Computed values

Compound; Symmetry; System; Functional; Remark; Result
clean Ru(0001); -; "reaction RuO4 → RuO3* + O* at a full inhibitor layer of acetylacetone (enol) (bound by Hacac → C5H7O2* + ½ H2; 2.5 per nm²), 1.57 nm² cell"; r2SCAN+rVV10; the inhibitors move aside, over an unknown barrier; "smaller reactive Ru-O separation at the transition state 1.99 Å; longer reacting Ru–O bond distance at the saddle point 2.54 Å"
gaseous IMe; -; name: 1,3-dimethylimidazol-2-ylidene; binary-encounter-Bethe (BEB) theory on Hartree-Fock orbitals with an ωB97M-V threshold; not checked against measurements; "Maxwellian electron-impact ionization rate coefficient at Te = 2 eV 5.8e-16 m³/s; Maxwellian electron-impact ionization rate coefficient at Te = 3 eV 3.7e-15 m³/s; Maxwellian electron-impact ionization rate coefficient at Te = 5 eV 2.1e-14 m³/s; Maxwellian electron-impact ionization rate coefficient at Te = 10 eV 1e-13 m³/s"
O-vacancy defect in an a-Ga-Zn-O film composition of Ga:Zn = 2:1 (atomic); -; 168-atom sample no. 7; HSE06 + transition-state theory with r2SCAN prefactors; "a learned potential made the glass; not checked against measurements; corrected for the glass's own relaxation"; "Ea from an Arrhenius fit of the defect diffusivity over 100–400 °C, charge state +2 1.74 eV; log10 of the diffusion prefactor in cm²/s (charge +2, 100 to 400 °C) -1.5"
Si-N cleavage reaction in silicon nitride wet etching by aqueous HF₂⁻ (model cluster Si(OH)F₂-NHSiH₃); -; 3 further explicit waters, etchant at 1 mol/L, associative path; ωB97M-V/C-PCM//B3LYP-D4; "this method missed its lab check; no saddle was found, so a constrained structure stands in for it; in ωB97M-V/SMD it lies below a neighboring minimum, so is no barrier from that side"; ΔG(separated reactants → Si-N cleavage TS3) at 25 °C -5.0 kJ/mol
Mg-substituted polar orthorhombic HfO₂ with Mg on 6.25% of cation sites and 3.12% of the O sites vacant to compensate it; -; (001) film at 0% biaxial strain, one quasi-random Hf30Mg2O62 cell, single domain, axis 1 the long one and 3 along the polarization as counted from fluorite; r2SCAN; not checked against measurements; "C11 358 GPa; C22 390 GPa; C33 403 GPa; C23 130 GPa; C13 106 GPa; C12 138 GPa"
one Ga atom on free-standing monolayer 1T-HfS2 with one S vacancy in the upper face; -; where it lands from below; r2SCAN+rVV10; -; "Bader charge on the Ga atom 0.68 e; m_Hirshfeld(Ga) 0.00 μ_B; M_tot 1 μ_B; shortest Ga–S interatomic distance 2.68 Å"
gas-phase reaction Mn(tfac)2 → Mn(tfac) + tfac; -; tfac: trifluoroacetylacetonato; PBE0-D3(BJ); not checked against measurements; "bond-breaking enthalpy at 298 K 443.7 kJ/mol; entropy of reaction at 298 K and 1 bar 203 J/(mol K)"
bond scission of adsorbed C₂H₄ that gives CH₂CH* and H* on rhodium (111); -; -; rev-vdW-DF2; this method missed its lab check; "ETS − EIS, with the adsorbed reactant as initial state 0.45 eV; TS energy vs. gas-phase reactant -0.81 eV"
methylated amorphous SiO2 (a model of SiOCH), with 2.8 Si-CH3 and 1.4 OH per nm², carrying the product of O-H* + Ru(C6H6)(chd) → O-Ru(C6H6)(chd·H)*; -; reaction Ru(C6H6)(chd·H)* + H2 → RuH(C6H6)(chd·H)* + H* (with that H on an atom that held the fragment), 1.45 nm² cell, gas at 10 Pa; transition-state theory on ωB97M-V//r2SCAN+rVV10; "not checked against measurements; a by-product's leaving isn't counted; a lower path may exist; a product has no bond to the surface, and might desorb; one patch of a glass that a learned potential made; other bonds change too; the product can fall back, so it assumes a further step that takes 1 s; the slab may have a lower form; with estimated vibrations"; "log10(net TOF / s⁻¹) at 150 °C, without competing reactions -12.9; log10(net TOF / s⁻¹) at 250 °C, without competing reactions -9.9; log10(net TOF / s⁻¹) at 350 °C, without competing reactions -8.1; log10(net TOF / s⁻¹) at 450 °C, without competing reactions -8.2"
gas-phase reaction e + TiCl₃(NSi₂H₆) → NSi₂H₆⁺ + TiCl₃⁻ + e (ion-pair formation, rearranged cation); -; -; r2SCAN-D4//ωB97X-D3(BJ); not checked against measurements; thermochemical onset at 0 K 8.00 eV
clean C54-TiSi₂(001) relative to a-SiO₂ with a surface coverage of 4.1 OH nm⁻²; -; "initial uptake of tricarbonyl(trimethylenemethane)ruthenium after the inhibitor 3-hexyne (100 Pa; a layer with a one-molecule gap in each cell wherever it stays), precursor at 10 Pa"; transition-state theory on optB88-vdW//r2SCAN+rVV10 (no better than guessing on published processes); "r2SCAN+rVV10 missed its lab check on sticking probabilities; first steps on ideal surfaces, not a film's selectivity; one patch of a glass that a learned potential made; the limits are for a further step that takes 1 s or no time; the reference surface relaxed to a lower form; the slab has a lower form; this approach missed its lab check on selectivity; uptake on TiSi2(001) is rough"; "lower limit of log10 of the uptake rate on TiSi₂(001) over that on SiO₂ at 150 °C 3.6; lower limit of log10 of the uptake rate on TiSi₂(001) over that on SiO₂ at 250 °C 0.2; lower limit of log10 of the uptake rate on TiSi₂(001) over that on SiO₂ at 350 °C -2.0; upper limit of the common logarithm of the ratio of the uptake rate on the (001) surface of TiSi₂ to that on SiO₂ at 150 °C 4.6; upper limit of the common logarithm of the ratio of the uptake rate on the (001) surface of TiSi₂ to that on SiO₂ at 250 °C 6.9; upper limit of the common logarithm of the ratio of the uptake rate on the (001) surface of TiSi₂ to that on SiO₂ at 350 °C 8.7"
gaseous SnHBr3⁻; -; doublet, anion of: tribromohydridotin; ωB97X-D3(BJ); -; "net atomic charge of tin in the Hirshfeld scheme 0.23 e; net atomic charge of hydrogen in the Hirshfeld scheme -0.11 e; Hirshfeld (stockholder) charge of each Br atom -0.37 e; spin population (Hirshfeld) of the tin atom 0.41; spin population (Hirshfeld) of the hydrogen atom 0.05; Hirshfeld spin population ρ_spin of each Br 0.18"
amorphous Al2O3 with 7.2 OH per nm²; -; "reaction O-H* + Ru(EtCp)2 → O-Ru(EtCp)* + EtCpH (Ru(EtCp)2 = bis(ethylcyclopentadienyl)ruthenium) at a full inhibitor layer of ethanol (bound by EtOH + OH* → C2H5O* + H2O; 5.4 per nm²), 1.11 nm² cell, gas at 10 Pa"; transition-state theory on rev-vdW-DF2//r2SCAN+rVV10; "not checked against measurements; a higher saddle may lie on the way; from a constrained structure, not a true saddle; one patch of a glass that a learned potential made; the slab has a lower form; with estimated vibrations"; "log10(net TOF / s⁻¹) at 150 °C, without competing reactions -49.1; log10(net TOF / s⁻¹) at 250 °C, without competing reactions -40.2; log10(net TOF / s⁻¹) at 350 °C, without competing reactions -34.1"
diamond cubic Si; Fd-3m; S on Si's site next to Zn on Si's site, charge 0, atom: Zn with 3 Si at 2.34 Å and 1 S at 2.61 Å, part of the defect; PBEsol ΔSCF on r2SCAN geometries; "such values missed their lab check, which had only other elements; one k-point can split like atoms by about 0.3 eV"; Zn 2p core-level binding energy shift relative to substitutional Zn on the Si site in charge state -2 0.93 eV
amorphous InGaZnO₄ generated with a cooling rate of 270 K/ps; -; "O atom (bonded to 1 In and 2 Zn; 3.61 Å from the defect) at interstitial H (charge -1; as a hydroxyl; nearest metals In at 2.7 Å, In at 2.8 Å, Ga at 3.2 Å, In at 3.5 Å and Zn at 3.5 Å)"; r2SCAN; "such values missed their lab check; a learned potential made the glass; it may ionize in a larger cell; metals trap two of the electrons, and in HSE06 such forms are almost never as stable as charge +1"; "C_Q(¹⁷O) 4.59 MHz; electric field gradient asymmetry parameter 0.65"
amorphous phase of In-Ga-Zn-O with 1:3:2 cation stoichiometry; -; "O atom (bonded to 3 In and 1 Zn; 3.94 Å from the defect) at interstitial H (charge -1; as a hydroxyl; nearest metals Zn at 2.4 Å, Zn at 2.5 Å, Zn at 2.8 Å, In at 2.9 Å and Ga at 2.9 Å)"; r2SCAN; "not checked against measurements; a learned potential made the glass; metals trap two of the electrons, and in HSE06 such forms are almost never as stable as charge +1; without the cell's charged background, about 0.2 eV higher per unit of positive charge; with the core hole its sign may differ"; "initial-state chemical shift of the O 1s binding energy from its mean in the defect-free film -0.45 eV; ΔEB(O 1s, initial state) with respect to the same site in the defect-free cell -0.56 eV"